CuGaO (space group C2/m, #12) by DFT-r2SCAN => ΔE_f -1.1 eV/atom